Simulation summary

NaCuCl2 in R-3m, No. 166 was studied in LDA, where its mean atomic volume equals 17.4 Å³/atom.

Within LAK, SnVGe2 in P-4m2 (on the lattice of SnSiGe2) is found to have a density of states within about 0.2 eV of the Fermi energy of 0.473 states/eV per atom, a mean magnitude of the group velocity on the Fermi surface of 2.683 10⁵ m/s, a DOS spin polarization near E_F of 84.34 % and a largest local spin magnetic moment μ_spin of 1.338 μB.

Within r2SCAN, GeSb in P63/mmc, No. 194 is found to have a N(E_F) of 0.401 states/eV per atom and a mean magnitude of the group velocity on the Fermi surface of 8.949 10⁵ m/s.

Cd2HfSnO6 in R3 was studied in HSE06+D3(BJ), where its computed E_g (direct) equals 3.387 eV.